When ordered PbS0.5Te0.5 (space group No. 166) is calculated with PBEsol, the ΔE relative to P3m1 is -56.76 meV atom⁻¹.